Relaxed structures from a DFT study of interstitial Cu at the In core of the Lomer edge dislocation in InP (F-43m)

They can include metastable forms and reference structures, such as a clean host or a free molecule. Learned potentials proposed many of the starting structures, and made any amorphous part.

The defect in the dipole's cell (CuIn280P280, charge +2, net moment 1 μB), relaxed in r2SCAN:
561
Lattice="20.6708 -20.9767 -2.0937 20.6722 20.9767 2.0832 0 0 16.707" pbc="T T T"
In 20.701 -18.766 -0.003
P 22.858 -17.258 -0.004
P 18.728 -17.214 -0.003
In 21.261 -12.775 -0.003
In 25.397 -12.805 -0.003
In 17.213 -12.664 -0.002
In 13.131 -12.464 -0.001
P 23.346 -11.265 -0.003
P 27.552 -11.347 -0.005
P 19.277 -11.203 -0.002
P 11.019 -11.114 -0.001
P 15.235 -11.116 -0.001
In 13.096 -6.953 -0.001
In 8.927 -6.944 0
In 17.182 -6.8 -0.002
In 21.204 -6.747 -0.003
In 25.358 -6.739 -0.004
In 29.582 -6.651 -0.005
In 33.802 -6.651 -0.006
P 11.015 -5.57 -0.001
P 6.922 -5.447 0
P 15.062 -5.371 -0.001
P 19.126 -5.218 -0.003
P 23.234 -5.228 -0.004
P 27.413 -5.177 -0.005
P 35.97 -5.177 -0.007
P 31.692 -5.062 -0.006
Cu 13.512 -3.483 -0.001
In 9.565 -1.267 -0.001
In 12.286 -1.053 -0.001
In 16.309 -0.862 -0.002
In 1.556 -0.77 0.002
In 5.697 -0.845 0.001
In 20.479 -0.766 -0.003
In 24.688 -0.738 -0.004
In 28.969 -0.652 -0.005
In 34.417 -0.652 -0.006
In 38.696 -0.739 -0.008
P 20.229 -20.21 2.085
In 19.005 -15.752 2.086
In 23.123 -15.783 2.084
P 21.109 -14.251 2.085
P 25.283 -14.316 2.085
P 17.118 -14.091 2.087
In 23.364 -9.763 2.085
In 27.548 -9.796 2.084
In 11.014 -9.714 2.085
In 15.226 -9.718 2.085
In 19.288 -9.75 2.079
P 13.125 -8.352 2.081
P 8.913 -8.347 2.085
P 25.448 -8.257 2.084
P 17.254 -8.24 2.076
P 21.309 -8.222 2.085
P 29.619 -8.205 2.083
In 11.003 -4.171 2.097
In 7.029 -4.034 2.088
In 18.926 -3.766 2.093
In 23.026 -3.743 2.085
In 27.266 -3.665 2.083
In 36.122 -3.666 2.082
In 31.694 -3.512 2.082
P 9.065 -2.617 2.088
P 12.966 -2.605 2.07
P 5.245 -2.282 2.089
P 16.813 -2.269 2.099
P 20.893 -2.216 2.087
P 25.05 -2.209 2.085
P 38.338 -2.21 2.081
P 29.365 -2.119 2.083
P 34.022 -2.119 2.082
In 8.506 2.02 2.084
In 13.537 2.047 2.086
In 4.208 2.186 2.089
In 17.833 2.185 2.08
In 22.013 2.213 2.084
In 26.103 2.245 2.084
In 37.283 2.244 2.081
In 29.916 2.754 2.083
In 33.468 2.751 2.082
P 11.022 3.218 2.086
P 6.461 3.612 2.088
P 15.588 3.622 2.087
P 19.854 3.716 2.083
P 23.986 3.763 2.085
P 27.808 4.066 2.083
P 35.576 4.064 2.082
P 31.693 4.466 2.083
In 8.944 8.019 2.087
In 13.099 8.021 2.087
In 17.316 8.175 2.088
In 21.45 8.2 2.085
In 25.498 8.317 2.084
In 29.577 8.513 2.083
P 11.021 9.611 2.088
P 15.161 9.631 2.087
P 19.367 9.711 2.087
P 23.431 9.772 2.084
P 27.477 9.863 2.084
In 25.511 14.131 2.084
In 17.354 14.238 2.087
In 21.505 14.229 2.085
P 19.475 15.748 2.086
P 23.584 15.743 2.085
In 15.056 -4.026 2.224
In 9.629 -1.22 4.135
In 20.706 -18.767 4.173
P 22.863 -17.261 4.173
P 18.731 -17.216 4.174
In 21.26 -12.773 4.17
In 25.398 -12.805 4.173
In 17.213 -12.659 4.174
In 13.132 -12.461 4.175
P 23.346 -11.266 4.172
P 27.553 -11.347 4.172
P 19.277 -11.199 4.168
P 11.02 -11.11 4.174
P 15.234 -11.111 4.174
In 8.926 -6.955 4.174
In 13.084 -6.975 4.177
In 17.214 -6.856 4.186
In 21.21 -6.748 4.176
In 25.361 -6.739 4.173
In 29.583 -6.651 4.172
In 33.804 -6.65 4.171
P 11.016 -5.593 4.163
P 15.102 -5.49 4.236
P 6.932 -5.442 4.181
P 19.127 -5.231 4.178
P 23.238 -5.227 4.174
P 27.415 -5.176 4.172
P 35.971 -5.177 4.17
P 31.693 -5.061 4.171
In 12.365 -1.155 4.156
In 1.562 -0.769 4.177
In 5.709 -0.844 4.172
In 16.341 -0.829 4.184
In 20.486 -0.764 4.175
In 24.689 -0.738 4.173
In 28.969 -0.652 4.172
In 34.419 -0.652 4.17
In 38.699 -0.739 4.169
P 7.931 0.62 4.173
P 14.121 0.627 4.164
P 3.75 0.74 4.177
P 18.3 0.749 4.176
P 22.488 0.77 4.174
P 26.701 0.825 4.173
P 36.687 0.824 4.169
P 30.576 1.373 4.171
P 32.809 1.371 4.171
In 11.022 4.826 4.17
In 6.659 5.105 4.178
In 15.385 5.112 4.179
In 19.589 5.192 4.172
In 23.71 5.227 4.173
In 27.693 5.497 4.172
In 35.691 5.496 4.17
In 31.692 5.816 4.171
P 8.919 6.449 4.176
P 13.123 6.451 4.175
P 17.432 6.663 4.177
P 21.603 6.723 4.173
P 25.595 6.888 4.173
P 29.586 7.125 4.172
P 33.799 7.126 4.171
In 11.021 11.175 4.176
In 15.165 11.182 4.176
In 19.348 11.213 4.175
In 23.413 11.216 4.174
In 27.483 11.262 4.171
P 17.263 12.72 4.176
P 25.442 12.717 4.175
P 13.093 12.772 4.176
P 21.399 12.753 4.175
In 19.693 17.233 4.174
In 23.804 17.204 4.173
P 21.83 18.753 4.173
In 11.026 -4.206 6.246
P 9.105 -2.619 6.214
P 12.942 -2.611 6.2
P 20.238 -20.21 6.262
In 19.006 -15.751 6.262
In 23.125 -15.784 6.26
P 21.111 -14.252 6.258
P 25.284 -14.316 6.26
P 17.119 -14.09 6.262
In 19.305 -9.769 6.266
In 23.369 -9.765 6.261
In 27.551 -9.796 6.26
In 11.013 -9.721 6.268
In 15.226 -9.718 6.265
P 13.119 -8.358 6.27
P 8.916 -8.345 6.267
P 17.274 -8.27 6.272
P 25.452 -8.258 6.261
P 21.315 -8.225 6.263
P 29.621 -8.205 6.26
In 7.04 -4.027 6.269
In 15 -4.018 6.287
In 18.906 -3.769 6.266
In 23.019 -3.742 6.262
In 27.263 -3.664 6.26
In 36.125 -3.665 6.259
In 31.694 -3.512 6.26
P 5.26 -2.274 6.267
P 16.787 -2.274 6.267
P 20.879 -2.22 6.263
P 25.045 -2.209 6.262
P 38.343 -2.209 6.258
P 29.364 -2.118 6.26
P 34.024 -2.119 6.259
In 8.527 2.019 6.253
In 13.517 2.023 6.253
In 4.217 2.187 6.262
In 17.829 2.194 6.261
In 22.011 2.214 6.262
In 26.102 2.244 6.261
In 37.285 2.244 6.257
In 29.916 2.753 6.259
In 33.47 2.751 6.259
P 11.023 3.223 6.259
P 6.474 3.604 6.268
P 15.57 3.606 6.266
P 19.853 3.72 6.263
P 23.985 3.763 6.262
P 27.808 4.064 6.26
P 35.578 4.064 6.259
P 31.694 4.465 6.259
In 8.945 8.018 6.265
In 13.098 8.02 6.264
In 17.316 8.174 6.264
In 21.45 8.199 6.261
In 25.501 8.319 6.261
In 29.58 8.515 6.259
P 11.021 9.611 6.265
P 15.16 9.631 6.264
P 19.367 9.711 6.264
P 23.431 9.77 6.262
P 27.48 9.866 6.261
In 25.516 14.135 6.265
In 17.356 14.239 6.264
In 21.508 14.23 6.263
P 19.478 15.749 6.263
P 23.588 15.745 6.263
P 22.863 -17.258 8.349
In 25.401 -12.806 8.349
P 23.349 -11.268 8.349
P 27.554 -11.348 8.348
In 25.36 -6.738 8.349
In 29.583 -6.651 8.348
In 33.804 -6.65 8.347
P 23.236 -5.228 8.35
P 27.414 -5.177 8.349
P 35.973 -5.177 8.347
P 31.693 -5.061 8.348
In 24.684 -0.738 8.35
In 28.968 -0.651 8.348
In 34.42 -0.651 8.347
In 38.704 -0.738 8.346
P 26.697 0.824 8.35
P 36.691 0.824 8.346
P 30.577 1.372 8.348
P 32.81 1.372 8.348
In 23.71 5.228 8.35
In 27.693 5.497 8.347
In 35.692 5.497 8.346
In 31.693 5.816 8.347
P 25.596 6.888 8.349
P 29.587 7.124 8.346
P 33.799 7.126 8.345
In 20.706 -18.765 8.351
P 18.731 -17.214 8.35
In 21.268 -12.783 8.35
In 17.214 -12.663 8.352
In 13.132 -12.465 8.352
P 19.286 -11.214 8.351
P 11.016 -11.12 8.353
P 15.234 -11.117 8.352
In 13.094 -6.954 8.352
In 8.94 -6.946 8.353
In 17.199 -6.841 8.352
In 21.208 -6.749 8.35
P 11.022 -5.568 8.353
P 15.101 -5.451 8.352
P 6.939 -5.44 8.354
P 19.126 -5.232 8.351
In 9.531 -1.366 8.353
In 12.511 -1.371 8.353
In 1.572 -0.769 8.355
In 5.723 -0.84 8.354
In 16.319 -0.834 8.352
In 20.474 -0.767 8.351
P 7.993 0.611 8.354
P 14.049 0.609 8.352
P 3.765 0.745 8.355
P 18.279 0.747 8.351
P 22.478 0.767 8.35
In 11.022 4.823 8.353
In 6.66 5.107 8.354
In 15.382 5.11 8.352
In 19.59 5.197 8.351
P 8.921 6.449 8.353
P 13.122 6.45 8.353
P 17.429 6.661 8.352
P 21.604 6.725 8.35
In 11.022 11.175 8.353
In 15.166 11.182 8.352
In 19.349 11.213 8.351
In 23.414 11.215 8.351
In 27.487 11.263 8.35
P 17.264 12.719 8.352
P 25.443 12.716 8.351
P 13.094 12.772 8.353
P 21.401 12.753 8.351
In 19.7 17.234 8.351
In 23.814 17.206 8.35
P 21.84 18.756 8.35
P 20.229 -20.21 10.439
In 19.005 -15.751 10.44
In 23.124 -15.784 10.44
P 21.11 -14.251 10.442
P 25.284 -14.316 10.436
P 17.119 -14.09 10.441
In 19.305 -9.769 10.437
In 23.369 -9.765 10.437
In 27.55 -9.796 10.437
In 11.013 -9.721 10.438
In 15.226 -9.718 10.438
P 13.119 -8.358 10.434
P 8.916 -8.345 10.44
P 17.274 -8.27 10.432
P 25.451 -8.258 10.437
P 21.315 -8.226 10.438
P 29.621 -8.205 10.436
In 7.04 -4.027 10.439
In 15 -4.018 10.417
In 18.906 -3.769 10.436
In 23.019 -3.743 10.437
In 27.263 -3.665 10.437
In 36.125 -3.665 10.435
In 31.694 -3.512 10.436
P 5.26 -2.274 10.442
P 16.786 -2.274 10.436
P 20.879 -2.22 10.438
P 25.044 -2.209 10.438
P 38.343 -2.209 10.434
P 29.364 -2.119 10.437
P 34.024 -2.119 10.435
In 4.216 2.188 10.448
In 17.829 2.194 10.441
In 22.011 2.214 10.439
In 26.103 2.245 10.438
In 37.285 2.245 10.434
In 29.917 2.753 10.436
In 33.471 2.753 10.436
P 11.023 3.223 10.447
P 6.473 3.605 10.44
P 15.57 3.606 10.438
P 19.853 3.72 10.438
P 23.986 3.763 10.438
P 27.809 4.065 10.436
P 35.578 4.066 10.435
P 31.694 4.466 10.436
In 8.946 8.018 10.442
In 13.099 8.02 10.441
In 17.316 8.174 10.439
In 21.449 8.198 10.44
In 25.5 8.318 10.437
In 29.576 8.508 10.437
P 11.022 9.611 10.441
P 15.161 9.63 10.44
P 19.366 9.71 10.439
P 23.431 9.769 10.438
P 27.479 9.863 10.437
In 25.52 14.137 10.437
In 17.358 14.239 10.44
In 21.511 14.23 10.439
P 19.481 15.75 10.439
P 23.592 15.746 10.438
In 11.025 -4.206 10.46
P 9.104 -2.62 10.492
P 12.941 -2.611 10.506
In 8.526 2.019 10.454
In 13.517 2.023 10.452
In 20.702 -18.767 12.528
P 22.858 -17.259 12.527
P 18.728 -17.215 12.527
In 21.26 -12.774 12.53
In 25.398 -12.805 12.525
In 17.212 -12.66 12.529
In 13.131 -12.461 12.53
P 23.346 -11.266 12.526
P 27.552 -11.347 12.525
P 19.277 -11.199 12.534
P 11.02 -11.11 12.531
P 15.234 -11.112 12.529
In 8.925 -6.955 12.532
In 13.084 -6.975 12.528
In 17.213 -6.856 12.517
In 21.21 -6.748 12.525
In 25.361 -6.739 12.525
In 29.583 -6.651 12.525
In 33.804 -6.651 12.524
P 11.015 -5.593 12.543
P 15.102 -5.489 12.469
P 6.931 -5.442 12.526
P 19.127 -5.232 12.524
P 23.238 -5.228 12.526
P 27.414 -5.177 12.525
P 35.971 -5.177 12.523
P 31.693 -5.061 12.524
In 12.364 -1.154 12.549
In 1.562 -0.769 12.533
In 5.709 -0.844 12.536
In 16.341 -0.829 12.52
In 20.486 -0.764 12.526
In 24.689 -0.738 12.526
In 28.969 -0.651 12.525
In 34.419 -0.652 12.524
In 38.699 -0.739 12.523
P 7.93 0.62 12.535
P 14.121 0.627 12.54
P 3.749 0.741 12.533
P 18.3 0.749 12.526
P 22.488 0.769 12.526
P 26.701 0.825 12.526
P 36.687 0.825 12.522
P 30.577 1.373 12.525
P 32.81 1.372 12.524
In 11.022 4.826 12.536
In 6.659 5.105 12.53
In 15.385 5.112 12.525
In 19.589 5.192 12.529
In 23.71 5.227 12.527
In 27.693 5.496 12.526
In 35.692 5.497 12.525
In 31.693 5.817 12.525
P 8.92 6.449 12.531
P 13.123 6.451 12.53
P 17.432 6.663 12.526
P 21.603 6.722 12.528
P 25.595 6.887 12.526
P 29.587 7.124 12.527
P 33.799 7.126 12.525
In 11.022 11.175 12.53
In 15.166 11.182 12.528
In 19.349 11.213 12.527
In 23.414 11.215 12.525
In 27.487 11.263 12.524
P 17.264 12.72 12.528
P 25.444 12.717 12.523
P 13.094 12.772 12.529
P 21.4 12.753 12.526
In 19.7 17.234 12.527
In 23.814 17.206 12.527
P 21.839 18.756 12.527
In 9.627 -1.22 12.57
In 15.056 -4.025 14.481
P 20.225 -20.21 14.616
In 19.004 -15.751 14.616
In 23.122 -15.783 14.615
P 21.108 -14.251 14.617
P 25.279 -14.313 14.615
P 17.117 -14.091 14.616
In 19.288 -9.75 14.623
In 23.364 -9.764 14.615
In 27.548 -9.796 14.614
In 11.014 -9.714 14.621
In 15.226 -9.719 14.619
P 13.125 -8.353 14.623
P 8.912 -8.347 14.622
P 25.448 -8.258 14.614
P 17.254 -8.241 14.628
P 21.31 -8.222 14.615
P 29.619 -8.205 14.613
In 11.003 -4.171 14.608
In 7.029 -4.034 14.619
In 18.926 -3.766 14.609
In 23.026 -3.743 14.614
In 27.266 -3.665 14.614
In 36.122 -3.665 14.612
In 31.694 -3.512 14.613
P 9.064 -2.617 14.618
P 12.966 -2.605 14.636
P 5.245 -2.282 14.62
P 16.813 -2.269 14.604
P 20.893 -2.216 14.614
P 25.05 -2.208 14.615
P 38.338 -2.209 14.611
P 29.365 -2.118 14.614
P 34.022 -2.119 14.612
In 8.506 2.02 14.623
In 13.537 2.047 14.618
In 4.208 2.186 14.622
In 17.833 2.185 14.622
In 22.013 2.212 14.616
In 26.103 2.244 14.615
In 37.283 2.244 14.611
In 29.916 2.753 14.613
In 33.469 2.751 14.613
P 11.022 3.217 14.62
P 6.461 3.612 14.62
P 15.588 3.622 14.617
P 19.854 3.715 14.619
P 23.986 3.762 14.615
P 27.808 4.065 14.614
P 35.576 4.064 14.612
P 31.693 4.465 14.613
In 8.944 8.019 14.619
In 13.099 8.021 14.618
In 17.316 8.175 14.615
In 21.451 8.199 14.615
In 25.502 8.319 14.613
In 29.579 8.515 14.614
P 11.021 9.611 14.618
P 15.161 9.631 14.617
P 19.367 9.711 14.615
P 23.432 9.77 14.613
P 27.48 9.866 14.613
In 25.516 14.135 14.611
In 17.356 14.239 14.616
In 21.508 14.23 14.615
P 19.478 15.749 14.615
P 23.588 15.745 14.614
P 7.918 0.62 16.707
P 14.12 0.642 16.706
P 3.741 0.742 16.709
P 18.275 0.723 16.705
P 22.483 0.767 16.704
P 26.699 0.824 16.703
P 36.685 0.825 16.7
P 30.575 1.373 16.702
P 32.807 1.37 16.701
In 11.022 4.823 16.707
In 6.655 5.111 16.708
In 15.389 5.119 16.705
In 19.591 5.195 16.704
In 23.711 5.227 16.703
In 27.693 5.498 16.702
In 35.691 5.496 16.701
In 31.692 5.816 16.701
P 8.919 6.449 16.707
P 13.123 6.451 16.706
P 17.436 6.668 16.705
P 21.605 6.725 16.704
P 25.595 6.888 16.702
P 29.587 7.125 16.702
P 33.798 7.126 16.7
In 11.021 11.175 16.706
In 15.165 11.182 16.705
In 19.347 11.212 16.704
In 23.413 11.215 16.701
In 27.483 11.262 16.704
P 17.263 12.719 16.705
P 25.441 12.717 16.7
P 13.093 12.772 16.706
P 21.399 12.753 16.703
In 19.693 17.233 16.704
In 23.803 17.204 16.704
P 21.83 18.754 16.703
